Within PBE0-D3(BJ)/SMD//B3LYP-D4 with no outer waters, the aqueous conversion of [In(C3H11N2)(OH)(H2O)4]³⁺ (octahedral, singlet, ligand bound by 1 amine N, protonated at amine N) to [In(C3H11N2)(OH)(H2O)5]³⁺ (pentagonal bipyramidal, singlet, ligand bound by 1 amine N, protonated at amine N) (balanced by liquid water; ligand, in any protonation state: 1,3-diaminopropane) (remark: not checked against measurements) is found to have a ΔG° at 25 °C of 32.7 kJ/mol.
the aqueous conversion of [Mg(OH)2(H2O)4] (distorted octahedral, singlet) to [Mg(OH)2(H2O)2] (tetrahedral, singlet) (water gained or lost referenced to the liquid) was studied in PBE0-D3(BJ)/SMD//B3LYP-D4 with no outer waters (remark: not checked against measurements), where its ΔG° at 25 °C equals -15.9 kJ/mol.
Within ωB97M-V/SMD//B3LYP-D4 with no outer waters, the aqueous conversion of [Cu(C2H3O2)(OH)(H2O)3] (square pyramidal, doublet, ligand bound by 1 carboxyl O) to [Cu(C2H3O2)(OH)(H2O)2] (square pyramidal, doublet, ligand bound by 2 carboxyl O) (balanced by liquid water; ligand, in any protonation state: acetate) (remark: not checked against measurements) is found to have a ΔG° at 25 °C of 0.8 kJ/mol.
Within ωB97M-V/SMD//B3LYP-D4 with no outer waters, the aqueous conversion of [Co(C2H7NO)(H2O)4]³⁺ (octahedral, singlet, ligand bound by 1 alcohol OH and 1 amine N, protonated at coordinated alcohol O) to [Co(C2H7NO)(H2O)5]³⁺ (octahedral, singlet, ligand bound by 1 amine N, protonated at alcohol O) (balanced by liquid water; ligand, in any protonation state: ethanolamine) (remark: not checked against measurements) is found to have a ΔG° at 25 °C of 22.2 kJ/mol.
the aqueous conversion of [Ca(H2O)9]²⁺ (tricapped trigonal prismatic, singlet) to [Ca(H2O)8]²⁺ (square antiprismatic, singlet) (water gained or lost referenced to the liquid) was studied in ωB97M-V/SMD//B3LYP-D4 with no outer waters (remark: not checked against measurements), where its ΔG° at 25 °C equals -18.5 kJ/mol.
Within ωB97M-V/SMD//B3LYP-D4 with 12 explicit outer waters and a learned potential's vibrations, the aqueous conversion of [WO2(H2PO4)(OH)(H2O)2] (octahedral, singlet, ligand bound by 1 phosphoryl O, protonated at phosphoryl O ×2) to [WO2(H3PO4)(OH)2(H2O)] (octahedral, singlet, ligand bound by 1 phosphoryl O, protonated at phosphoryl O ×3) (balanced by liquid water; ligand, in any protonation state: phosphate) (remark: not checked against measurements; unsure by about 10 kJ/mol) is found to have a ΔG° at 25 °C of 9.0 kJ/mol.
the aqueous conversion of [Ge(HPO4)(OH)4]²⁻ (trigonal bipyramidal, singlet, ligand bound by 1 phosphoryl O, protonated at phosphoryl O) to [Ge(PO4)(OH)3]²⁻ (trigonal bipyramidal, singlet, ligand bound by 2 phosphoryl O) (balanced by liquid water; ligand, in any protonation state: phosphate) was studied in LC-ωPBE-D3(BJ)/SMD//B3LYP-D4 with no outer waters (remark: not checked against measurements), where its ΔG° at 25 °C equals 2.3 kJ/mol.
the aqueous conversion of [Cu(C4H5NO4)(H2O)3] (octahedral, doublet, ligand bound by 1 amine N and 2 carboxyl O) to [Cu(C4H5NO4)(H2O)] (square planar, doublet, ligand bound by 1 amine N and 2 carboxyl O) (balanced by liquid water; ligand, in any protonation state: iminodiacetate) was studied in r2SCAN-D4/SMD//B3LYP-D4 with no outer waters (remark: not checked against measurements), where its ΔG° at 25 °C equals 0.8 kJ/mol.
the aqueous conversion of [Ag(C2H4NO2)(H2O)3] (distorted seesaw, singlet, ligand bound by 1 amine N) to [Ag(C2H4NO2)(H2O)2] (T-shaped, singlet, ligand bound by 1 amine N) (balanced by liquid water; ligand, in any protonation state: glycinate) was studied in ωB97M-V/SMD//B3LYP-D4 with no outer waters (remark: not checked against measurements), where its ΔG° at 25 °C equals -0.7 kJ/mol.
the aqueous conversion of [Mn(OH)(H2O)5]⁺ (octahedral, sextet) to [Mn(OH)(H2O)4]⁺ (trigonal bipyramidal, sextet) (water gained or lost referenced to the liquid) was studied in PBE0-D3(BJ)/SMD//B3LYP-D4 with no outer waters (remark: not checked against measurements), where its ΔG° at 25 °C equals 2.5 kJ/mol.
the aqueous conversion of [Cu(C5HF6O2)(H2O)2] (distorted tetrahedral, singlet, ligand bound by 2 carbonyl O) to [Cu(C5HF6O2)(H2O)3] (seesaw, singlet, ligand bound by 1 carbonyl O) (balanced by liquid water; ligand, in any protonation state: hexafluoroacetylacetonate) was studied in PBE0-D3(BJ)/SMD//B3LYP-D4 with no outer waters (remark: not checked against measurements), where its ΔG° at 25 °C equals 21.5 kJ/mol.
Within ωB97M-V/SMD//B3LYP-D4 with 12 explicit outer waters and a learned potential's vibrations, the aqueous conversion of [TiO(H3SiO4)(OH)2]⁻ (tetrahedral, singlet, ligand bound by 1 O, protonated at O ×3) to [Ti(H3SiO4)(OH)4(H2O)]⁻ (octahedral, singlet, ligand bound by 1 O, protonated at O ×3) (balanced by liquid water; ligand, in any protonation state: silicate) (remark: not checked against measurements; unsure by about 10 kJ/mol) is found to have a ΔG° at 25 °C of 19.0 kJ/mol.
Within LC-ωPBE-D3(BJ)/SMD//B3LYP-D4 with no outer waters, the aqueous conversion of [As(C4H3O6)(OH)3]⁻ (octahedral, singlet, ligand bound by 2 alcohol O and 1 carboxyl O, protonated at carboxyl O) to [As(C4H4O6)(OH)4]⁻ (octahedral, singlet, ligand bound by 2 alcohol O, protonated at carboxyl O ×2) (balanced by liquid water; ligand, in any protonation state: L-tartrate) (remark: not checked against measurements) is found to have a ΔG° at 25 °C of 17.5 kJ/mol.
Within PBE0-D3(BJ)/SMD//B3LYP-D4 with no outer waters, the aqueous conversion of [Bi(C6H4O2)(H2O)3]⁺ (roughly square pyramidal, singlet, ligand bound by 2 phenolic O) to [Bi(C6H4O2)(H2O)5]⁺ (pentagonal bipyramidal, singlet, ligand bound by 2 phenolic O) (balanced by liquid water; ligand, in any protonation state: catecholate) (remark: not checked against measurements) is found to have a ΔG° at 25 °C of 8.3 kJ/mol.
Within ωB97M-V/SMD//B3LYP-D4 with no outer waters, the aqueous conversion of [Zn(C6H5O7)(OH)(H2O)]²⁻ (distorted trigonal bipyramidal, singlet, ligand bound by 1 alcohol OH and 2 carboxyl O, protonated at coordinated alcohol O) to [Zn(C6H5O7)(OH)]²⁻ (tetrahedral, singlet, ligand bound by 1 alcohol OH and 2 carboxyl O, protonated at coordinated alcohol O) (balanced by liquid water; ligand, in any protonation state: citrate) (remark: not checked against measurements) is found to have a ΔG° at 25 °C of -0.8 kJ/mol.
Within PBE0-D3(BJ)/SMD//B3LYP-D4 with no outer waters, the aqueous conversion of [Ga(OH)2(H2O)4]⁺ (octahedral, singlet) to [Ga(OH)2(H2O)3]⁺ (trigonal bipyramidal, singlet) (balanced by liquid water) (remark: not checked against measurements) is found to have a ΔG° at 25 °C of -4.4 kJ/mol.